According to optB88-vdW, the neutral point defect V_P (next to 1 Pd and 3 Si) in PdSi₂P₃ (Imm2) (vs. pure elements, 30 atoms/cell) (remark: doubtful: it includes the strain energy of another functional's geometry) has an E_form of 2.36 eV.
At the r2SCAN level, the neutral point defect Mgᵢ in Mg₃TiTa₃N₈ (R3̄m) (vs. pure elements, 30 atoms/cell) shows an E_form of -2.56 eV.
According to PBEsol, the neutral point defect V_In in YPd₉In₂ (P4/mmm) (vs. pure elements, 24 atoms/cell) has an E_form of 3.63 eV.
At the HSE06 level, the neutral point defect V_O (site 1 of 6) in HfTi₂O₆ (P1) (vs. pure elements, 36 atoms/cell) shows an E_form of 4.74 eV.
According to SevenNet-0 (machine-learned potential), the neutral point defect V_Cl (5-fold site) in Rb₂TaSCl₅ (I4mm) (vs. pure elements, 36 atoms/cell) has an E_form of 1.52 eV.
At the SOGGA11 level, the neutral point defect Pd_Mg in MgPtPdAg (Pmmm) (vs. pure elements, 32 atoms/cell) (remark: doubtful: it includes the strain energy of another functional's geometry) shows an E_form of 1.86 eV.
At the HSE06 level, a neutral Ga interstitial in Sr2AgGa3Ge4 (P-4m2) (30-atom cell, from the pure elements) (remark: doubtful: it includes the strain energy of another functional's geometry) shows an E_form of 1.72 eV.
At the PBEsol level, the neutral point defect V_Pd (site 3 of 4) in Hf₂MnPd₉ (P4/mmm) (vs. pure elements, 24 atoms/cell) shows an E_form of 2.26 eV.